Calculated properties

HfZrO₄ (HZO) (Pc), Ta on the Hf site paired with N on the O site, polar orthorhombic phase, Hf and Zr in alternate (001) planes, charge -1, spin 1/2, on the O site with 2 Hf and 2 Zr at a mean 2.19 Å, about C1 symmetry, nucleus: Hf with 7 O at 2.03 to 2.29 Å, 3.82 Å from the atom with the most spin / HSE (remark: hardly checked against measurements for such a metal; the isotropic part lacks core polarization) / principal ¹⁷⁷Hf hyperfine value (smallest in size): 2.68 MHz / principal ¹⁷⁷Hf hyperfine value (middle in size): 2.72 MHz / principal ¹⁷⁷Hf hyperfine value (largest in size): 4.01 MHz